Simulation summary

We ran GGA-PBEsol on Al1 N1 (space group P63mc) (hexagonal wurtzite, uniaxial [2-1-10] tension superimposed on a constant hydrostatic tensile preload of 2 GPa, other stresses relaxed, stress and strain zeroed after preloading) and found that its true axial stress σt under 1% tensile strain is 3.06 GPa, its true axial stress σt under 2.5% tensile strain is 7.37 GPa, its true axial stress σt under 5% tensile strain is 13.9 GPa, its true axial stress σt under 7.5% tensile strain is 19.5 GPa, its true axial stress σt under 10% tensile strain is 24.4 GPa and its true axial stress σt under 12.5% tensile strain is 28.4 GPa.
We ran ωB97M(2)//PBE0-D3(BJ) on the gas-phase reaction WF5(SMe) → WF5 + SMe (remark: not checked against measurements) and found that its bond dissociation enthalpy at 298 K is 232.2 kJ mol⁻¹.
When the Σ3 (110) twist grain boundary in diamond-cubic Ge is calculated with HSE (remark: from thin grains and few k-points, so it can be tenths of an eV off), the calculated Eg is 0.69 eV, the energy of the highest occupied state relative to the bulk valence-band top is -0.08 eV and the lowest unoccupied state energy referenced to the bulk conduction-band minimum is -0.10 eV.
We ran transition-state theory on rev-vdW-DF2//r2SCAN+rVV10 on the reaction [CHO2]* + MoCl5 → Cl* + [CHO2]MoCl4* at a full inhibitor layer of HCOOH (bound by HCOOH → CHO2* + ½ H2; 5.6 per nm²) on pristine TiN(100) (1.78 nm² supercell, gas pressure 10 Pa) (remark: not checked against measurements; each molecule is taken to wait as the bound ion; from a constrained structure, not a true saddle; its electronic state is in doubt; with estimated vibrations) and found that its log10(k_rev/s⁻¹) at 400 °C is 4.7.
When the band of the O-H stretch of weakly hydrogen-bonded OH bonded to Ga (one mode per cell) on amorphous InGaZnO4 with 6.9 OH/nm² (cell area 1.2 nm²) is calculated with GGA-PBEsol (remark: such values missed their lab check in r2SCAN+rVV10; one small patch, and a learned potential made the glass), the wave number (harmonic) is 3482 cm-1.
We ran PBEsol (partly with r2SCAN force constants) + T-matrix and Boltzmann transport on Ti on Ga's site in β-Ga2O3 (space group C2/m) (octahedral Ga site, charge +1, no free-carrier scattering, 1e20 defects/cm³, averaged over directions) (remark: the same calculation in r2SCAN missed its lab check on dopants that give free carriers; the change in the bonds probably reaches beyond the atoms calculated) and found that its lattice thermal conductivity κL at 300 K in the mass-only approximation for defect scattering is 16.8 W/m-K.
We ran r2SCAN + Landauer transport on the Mo/MoO3/Mo sandwich with bcc (110) leads and ~4 Å of melt-quenched MoO3 (mean over 3 small models, layers listed bottom up, close-packed rows aligned) (remark: this method missed its lab check on sharp joins of pure metals; a learned potential made the glass; the film has reacted with the leads) and found that its specific resistance is 3.59 fΩ m².
We ran PBEsol on HSE06 geometries on C_i in Si-I (charge -1, spin 1/2, about Cs symmetry, nucleus: Si with 4 Si at 2.37 to 2.44 Å, 3.36 Å from the atom with the most spin) and found that its ∫(ρ↑ − ρ↓) dV over the atom's Voronoi cell is 0.035 electrons.